When H_i in low-density a-InGaZnO4 (ρ = 4.75 g/cm³) (charge +1, as a hydroxyl whose O is bonded to Zn at 2.05 Å, In at 2.10 Å, Zn at 2.10 Å, with the next O 1.48 Å from H) is calculated with r2SCAN (remark: a learned potential made the glass; this method's wavenumbers just missed their lab check), the O-H stretching frequency in the harmonic approximation is 2287 cm⁻¹, the bond length d(O-H) is 1.042 angstrom and the q_Bader(H) is 0.63 e.